Simulation summary

Calculations on the (100) face of Mn-Ni compound MnNi3 (No. 139) (3.5 Å thick film) with PBEsol+DMFT yield a largest lasting moment of a d shell in the paramagnet of 3.899 μB and a largest instantaneous moment of a d shell of 3.983 μB.